crystal & symmetry & system & method & remark & result \\
\hline
ordered Hf0.5Zr0.5O2 & Pc & Sr atom occupying a Hf lattice site next to a W atom occupying a Hf lattice site, polar orthorhombic phase, Hf and Zr in alternate (001) planes, charge 0, atom: Sr with 8 O at 2.26 to 3.07 Å, part of the defect & r2SCAN & - & ground-state Bader charge of Sr 1.59 e \\
an extra Sr atom in organosilicate glass (SiCOH) with one methyl group to three Si & - & charge +2, mean over cells & r2SCAN & the glass is a bond-switching model & Bader charge of Sr in the initial state of the migration 1.71 e; total magnetic moment in the initial state of migration 0.0 μ_B; first-neighbor distance of Sr at the starting point of the migration path 2.55 Å; host strain energy at the start of the migration path 1.33 eV \\
tetragonal SrTiO3 & I4/mcm & F atom occupying an O lattice site next to a Mg atom occupying a Ti lattice site, charge -1, on the O site with 2 Ti at 1.96 Å and 4 Sr at 2.76 Å, atom: Sr with 1 F at 2.60 Å and 11 O at 2.66 to 2.87 Å, 2.6 Å from the defect & r2SCAN & - & ground-state Bader charge of Sr 1.63 e; defect-induced change in the Bader charge on strontium 0.00 e \\